Within r2SCAN+rVV10, ilmenite NaBiO3 (R-3) is found to have a B0 of 72 GPa.